{"compound": "the gas-phase dissociative ionization e⁻ + AlCl3(PH3) → AlCl2(PH3)⁺ + Cl + 2 e⁻", "method": "ωB97M-V//ωB97X-D3(BJ)", "remark": "not checked against measurements", "0 K thermochemical limit for the reaction [eV]": 11.47}
{"compound": "the gas-phase dissociative electron attachment e⁻ + HONO → NO2⁻ + H", "system": "parent molecule: nitrous acid", "method": "B2GP-PLYP-D3(BJ)//ωB97X-D3(BJ)", "remark": "not checked against measurements", "0 K thermochemical limit for the reaction [eV]": 0.95}
{"compound": "gas-phase ion-pair formation e⁻ + W(iPr)Cl5 → W(iPr)Cl4⁺ + Cl⁻ + e⁻", "method": "B2GP-PLYP-D3(BJ)//ωB97X-D3(BJ)", "remark": "not checked against measurements; a ground state's spin is unsure", "0 K thermochemical limit for the reaction [eV]": 6.39}
{"compound": "electron-impact ion-pair formation from gas-phase TaCl2Br2 giving TaCl2Br⁺ and Br⁻", "method": "ωB97M-V//ωB97X-D3(BJ)", "remark": "not checked against measurements", "0 K thermochemical limit for the reaction [eV]": 7.93}
{"compound": "the gas-phase dissociative ionization e⁻ + MgH(OH) → Mg(OH)⁺ + H + 2 e⁻", "method": "PBE0-D3(BJ)//ωB97X-D3(BJ)", "remark": "not checked against measurements", "0 K thermochemical limit for the reaction [eV]": 10.33}
{"compound": "gas-phase dissociative electron attachment e⁻ + SiH3(CH2SiMe3) → SiH3⁻ + CH2SiMe3", "method": "CCSD(T)//ωB97X-D3(BJ)", "remark": "not checked against measurements", "0 K thermochemical limit for the reaction [eV]": 2.37}
{"compound": "gas-phase dissociative electron attachment e⁻ + WO2(OMe)2 → WO(OMe)2 + O⁻", "method": "ωB97M-V//ωB97X-D3(BJ)", "remark": "not checked against measurements", "0 K thermochemical limit for the reaction [eV]": 5.29}
{"compound": "electron-induced dipolar dissociation of gaseous Rh(NH2)(OAc)2 into Rh(NH2)(OAc)⁺ and OAc⁻", "method": "PBE0-D3(BJ)//ωB97X-D3(BJ)", "remark": "not checked against measurements", "0 K thermochemical limit for the reaction [eV]": 7.83}
{"compound": "gas-phase dissociative ionization e⁻ + InMe(NH3) → In(NH3)⁺ + CH3 + 2 e⁻", "method": "PBE0-D3(BJ)//ωB97X-D3(BJ)", "remark": "not checked against measurements", "0 K thermochemical limit for the reaction [eV]": 7.14}
{"compound": "the gas-phase ion-pair formation e⁻ + CF3I → CF3⁺ + I⁻ + e⁻", "method": "CCSD(T)//ωB97X-D3(BJ)", "remark": "not checked against measurements", "0 K thermochemical limit for the reaction [eV]": 8.34}
{"compound": "dissociative attachment of a free electron to AlBr3(C2H4) (gas phase, products AlBr2(C2H4)⁻ and Br)", "method": "B2GP-PLYP-D3(BJ)//ωB97X-D3(BJ)", "remark": "not checked against measurements", "0 K thermochemical limit for the reaction [eV]": 1.54}
{"compound": "the gas-phase dissociative electron attachment e⁻ + GeCl3(OEt) → GeCl2(OEt)⁻ + Cl", "method": "B2GP-PLYP-D3(BJ)//ωB97X-D3(BJ)", "remark": "not checked against measurements", "0 K thermochemical limit for the reaction [eV]": 0.40}
{"compound": "capture of a free electron by vapor-phase GeH(GeH3) with dissociation to GeH⁻ + GeH3", "method": "PBE0-D3(BJ)//ωB97X-D3(BJ)", "remark": "not checked against measurements", "0 K thermochemical limit for the reaction [eV]": 1.12}
{"compound": "gas-phase ion-pair formation e⁻ + Ir(acac)(CO) → Ir(CO)⁺ + acac⁻ + e⁻", "system": "acac: acetylacetonato", "method": "ωB97M-V//ωB97X-D3(BJ)", "remark": "not checked against measurements", "0 K thermochemical limit for the reaction [eV]": 9.21}
{"compound": "dissociative attachment of a free electron to SnH(NH2) (gas phase, products Sn(NH2)⁻ and H)", "method": "r2SCAN-D4//ωB97X-D3(BJ)", "remark": "not checked against measurements", "0 K thermochemical limit for the reaction [eV]": 1.95}
{"compound": "the gas-phase dissociative electron attachment e⁻ + PdCp(OH) → Pd(OH) + Cp⁻", "method": "PBE0-D3(BJ)//ωB97X-D3(BJ)", "remark": "not checked against measurements; a ground state's spin is unsure", "0 K thermochemical limit for the reaction [eV]": 0.53}
{"compound": "gas-phase dissociative electron attachment e⁻ + Co(CO)(NO)(CNMe) → Co(CO)(CNMe)⁻ + NO", "system": "CNMe: methyl isocyanide", "method": "ωB97M-V//ωB97X-D3(BJ)", "remark": "not checked against measurements; spin-contaminated; a ground state's spin is unsure", "0 K thermochemical limit for the reaction [eV]": 1.05}
{"compound": "the gas-phase dissociative electron attachment e⁻ + PO(OMe)2 → PO(OMe) + OCH3⁻", "method": "PBE0-D3(BJ)//ωB97X-D3(BJ)", "remark": "not checked against measurements", "0 K thermochemical limit for the reaction [eV]": 0.51}
{"compound": "gas-phase dissociative ionization e⁻ + ZnH(SiMe3) → Zn(SiMe3)⁺ + H + 2 e⁻", "method": "r2SCAN-D4//ωB97X-D3(BJ)", "remark": "not checked against measurements", "0 K thermochemical limit for the reaction [eV]": 9.16}
{"compound": "gas-phase negative ion formation via e⁻ + FeCl2(CO)2 → FeCl(CO)2 + Cl⁻", "method": "ωB97M-V//ωB97X-D3(BJ)", "remark": "not checked against measurements; a ground state's spin is unsure", "0 K thermochemical limit for the reaction [eV]": -0.11}
{"compound": "electron-impact ion-pair formation from gas-phase ZnH(SH) giving Zn(SH)⁺ and H⁻", "method": "CCSD(T)//ωB97X-D3(BJ)", "remark": "not checked against measurements", "0 K thermochemical limit for the reaction [eV]": 10.77}
{"compound": "the gas-phase dissociative electron attachment e⁻ + CrO2F → CrOF + O⁻", "method": "CCSD(T)//ωB97X-D3(BJ)", "remark": "not checked against measurements; some of this molecule's thresholds have a large triples correction; spin-contaminated", "0 K thermochemical limit for the reaction [eV]": 3.39}
{"compound": "gas-phase dissociative electron attachment e⁻ + AuCl(PMe3) → Au(PMe3) + Cl⁻", "method": "PBE0-D3(BJ)//ωB97X-D3(BJ)", "remark": "not checked against measurements", "0 K thermochemical limit for the reaction [eV]": 1.12}
{"compound": "gas-phase ion-pair formation e⁻ + GaMe(iPr) → Ga(iPr)⁺ + CH3⁻ + e⁻", "method": "r2SCAN-D4//ωB97X-D3(BJ)", "remark": "not checked against measurements", "0 K thermochemical limit for the reaction [eV]": 8.51}
{"compound": "the gas-phase dissociative electron attachment e⁻ + Ni(OH) → Ni + OH⁻", "method": "CCSD(T)//ωB97X-D3(BJ)", "remark": "not checked against measurements; spin-contaminated", "0 K thermochemical limit for the reaction [eV]": 1.67}
{"compound": "the gas-phase dissociative ionization e⁻ + AlF → Al + F⁺ + 2 e⁻", "method": "PBE0-D3(BJ)//ωB97X-D3(BJ)", "remark": "not checked against measurements", "0 K thermochemical limit for the reaction [eV]": 24.13}
{"compound": "gas-phase dissociative electron attachment e⁻ + SnMe3(CH2tBu) → SnMe3 + CH2tBu⁻", "method": "ωB97M-V//ωB97X-D3(BJ)", "remark": "not checked against measurements", "0 K thermochemical limit for the reaction [eV]": 2.79}
{"compound": "neutral THF loss from gaseous SiF4(thf) upon electron attachment to give SiF4⁻", "system": "thf: tetrahydrofuran", "method": "ωB97M-V//ωB97X-D3(BJ)", "remark": "not checked against measurements", "0 K thermochemical limit for the reaction [eV]": 0.64}
{"compound": "the gas-phase ion-pair formation e⁻ + HfO2 → HfO⁺ + O⁻ + e⁻", "method": "r2SCAN-D4//ωB97X-D3(BJ)", "remark": "not checked against measurements", "0 K thermochemical limit for the reaction [eV]": 12.11}
{"compound": "gas-phase dissociative ionization e⁻ + GaMeF2 → GaMeF + F⁺ + 2 e⁻", "method": "r2SCAN-D4//ωB97X-D3(BJ)", "remark": "not checked against measurements", "0 K thermochemical limit for the reaction [eV]": 22.93}
{"compound": "dipolar dissociation (DD) of an isolated GaCl2(NSi2H6) molecule by electron impact to give GaCl2⁻ and isomerized NSi2H6⁺", "method": "r2SCAN-D4//ωB97X-D3(BJ)", "remark": "not checked against measurements", "0 K thermochemical limit for the reaction [eV]": 6.72}
{"compound": "the gas-phase dissociative ionization e⁻ + CoCl(CO)3 → CoCl(CO)2 + CO⁺ + 2 e⁻", "method": "ωB97M-V//ωB97X-D3(BJ)", "remark": "not checked against measurements; a ground state's spin is unsure", "0 K thermochemical limit for the reaction [eV]": 15.03}